Calculated properties

Within BEEF-vdW, ordered Mg$_{0.875}$Zn$_{0.125}$ (P$\bar{6}$m2, No. 187) (-0.5% uniaxial strain along [1-100]) (remark: doubtful) is found to have a density of electronic states g(E) within roughly 0.2 eV on either side of the Fermi level of 0.345 states/eV per atom.
PtSnHfSe$_6$ (P3m1, No. 156) was studied in r2SCAN+D3(BJ), where its enthalpy of formation equals -0.81 eV atom⁻¹.
Within EAM (force field), NiPdCo$_4$ (Amm2, No. 38) (remark: without LO-TO splitting) is found to have a highest-frequency Γ mode without LO–TO splitting of 296 1/cm.
Within SevenNet-0 (machine-learned potential), SnCu$_2$Ni$_5$ (I4/mmm, No. 139) is found to have a C$_{44}$ of 77.90 GPa, a ν$_{VRH}$ of 0.358, a polycrystalline P-wave velocity of 5.215 km/s, a S-wave velocity of the polycrystalline material of 2.451 km/s and a θ$_D$ from the mean sound velocity of 356.8 K.
SnNi$_3$ (P6$_3$/mmc, No. 194) was studied in optPBE-vdW, where its density of electronic states g(E) within roughly 0.2 eV on either side of the Fermi level equals 0.573 states/eV per atom.
ordered Mg$_{0.5}$Zn$_{0.5}$S (P$\bar{4}$m2, No. 115) was studied in HSE06, where its minimum optical phonon frequency ω$_{min}$ at the Γ point (imaginary modes negative) equals 105.1 1/cm.
Within r2SCAN+rVV10, Mo$_4$S$_3$ (R$\bar{3}$m, No. 166) is found to have an enthalpy of formation of -0.17 eV atom⁻¹.
Within WC, ZnCa$_2$S$_3$ (P$\bar{3}$m1, No. 164) is found to have a conduction-band effective mass of 0.46 m_e.
Within SCAN, InLaCd$_2$Si (I4mm, No. 107) is found to have a density of electronic states g(E) within roughly 0.2 eV on either side of the Fermi level of 0.520 states/eV per atom.
Within mTASK, B2 CoFe (Pm-3m) (+1.6% uniaxial strain along [001], other dimensions held) is found to have a density of electronic states g(E) within roughly 0.2 eV on either side of the Fermi level of 0.164 states/eV per atom, a mean magnitude of the group velocity on the Fermi surface of 11.36 10⁵ m/s, a degree of spin polarisation around E$_F$ of 35.58 % and a largest local magnetic moment (spin contribution) of 3.137 μB. As measured, unstrained CoFe (ordered CsCl type, Pm-3m) has an ordered moment of 3.05 μB (for Fe, approximate).
CdHgSeTe (Pmm2) (+2% biaxial strain in the (010) plane) was studied in vdW-DF2, where its volume per atom equals 37.2 Å³/atom.
Pt2CoPdNi4Si4 (Amm2) (+1% biaxial strain in the (001) plane, other dimensions held) was studied in PET-OMat-S (machine-learned potential), where its elastic strain energy equals 3.197 meV atom⁻¹ and its ⟨σ$_∥$⟩ (tension positive) equals 3.998 GPa.
Within HSE06, CrCdKBr$_6$ (P312, No. 149) (-1% biaxial strain in the (0001) plane) is found to have an a of 6.852 Å, a lattice constant c of 7.413 Å, a density ρ of 3.763 g/cm³, an average nearest-neighbor distance of 2.639 Å, a min. Br–1NN distance of 2.520 Å and a longest Br bond length in the first coordination shell of 2.772 Å.
NiPt$_4$Ag$_5$ (Pmmm, No. 47) (on the lattice of Co5Pt4Ni) was studied in HSE06, where its density of electronic states g(E) within roughly 0.2 eV on either side of the Fermi level equals 0.362 states/eV per atom.
Tl$_3$KI$_4$ (Cmmm, No. 65) was studied in r2SCAN (remark: without LO-TO splitting), where its highest-frequency Γ mode without LO–TO splitting equals 108 1/cm.
NiRu$_2$Mo (P4/mmm, No. 123) (-0.8% uniaxial strain along [100]) was studied in AM05, where its density of electronic states g(E) within roughly 0.2 eV on either side of the Fermi level equals 0.688 states/eV per atom, its mean magnitude of the group velocity on the Fermi surface equals 4.483 10⁵ m/s, its elastic strain energy equals 0.911 meV atom⁻¹ and its longitudinal stress in uniaxial tension (+) or compression (−) equals -2.685 GPa.